DFT results

formula & space group & experimental value & theory & remark & result \\
\hline
KBa$_{11}$Mn$_{23}$BP$_{24}$ & Cm, monoclinic & - & r²SCANh & - & E$_{form}$ -1.00 eV/atom \\
NaBi$_4$S$_7$ & R$\bar{3}$m, rhombohedral & - & r²SCAN+rVV10 & the magnetic order is undecided & net magnetic moment μ 0.07 μB per atom \\
Sc$_{18}$Sb$_4$N$_{17}$ & P$\bar{3}$m1, trigonal & - & r²SCAN+rVV10 & - & mean atomic volume 13.3 Å^3/atom \\
SiTe$_2$(101) & I$\bar{4}$2d, tetragonal & - & r²SCAN+rVV10 & - & γ$_{surf}$ 0.50 J/m² \\
Ca$_3$Mg$_3$Al$_{10}$Te$_{20}$ & R3, rhombohedral & - & r²SCAN & - & net magnetic moment μ 0.00 μB per atom \\
rock-salt MgSe & Fm$\bar{3}$m, cubic & - & G0W0 from r²SCAN (with r²SCAN's spin-orbit coupling added) & - & computed minimum direct band gap (G0W0+SOC) 4.21 eV; computed G₀W₀+SOC gap difference E$_g$(direct) − E$_g$(fundamental) 0.79 eV \\
T′-La$_2$CuO$_4$ & I4/mmm, tetragonal & La2CuO4 (Cmce): ordered moment = 0.5 μB (for Cu, neutron diffraction) & r²SCAN+U+rVV10 & - & maximum local moment m$_{max}$ 0.56 μB; J$_s$ 0.00 T; energy change from FM to the most stable non-FM ordering -153 meV per magnetic atom \\
Ba$_7$Nb$_2$O$_{12}$(100) & P2/c, monoclinic & - & r²SCAN & on (100), next to Ba and O & E$_a$(H$_2$(g) dissociative adsorption, r2SCAN) 0.23 eV; dissociation barrier of adsorbed H$_2$ (r2SCAN) 0.34 eV; transition-state energy E$_{TS}$ for dissociative adsorption of H$_2$ (r²SCAN) 0.23 eV; adsorption energy ΔE$_{ads}$ of H$_2$ dissociated into neighboring fragments, calculated with r2SCAN 0.09 eV \\